Computed values

At the r2SCAN+rVV10 level, the etch step (*O)3Si(CH3) + HF(g) + H2O(g) → (*O)2SiF(CH3) + *OH + H2O(g) (HF breaking the Si-O back bond, with H2O as the proton's relay) on a-SiO$_2$ with 4.1 Si-CH$_3$ groups/nm² (at the Si that starts bonded to O at 1.62, O at 1.64, O at 1.67 and C at 1.85 Å, whose 1.62 Å bond breaks, 1.45 nm² cell) (remark: may include the release of crowding strain; one patch of a glass that a learned potential made; one site of one small amorphous model) shows a new Si-F bond length in the product of 1.59 angstrom and a new O-H bond length in the product of 0.96 angstrom.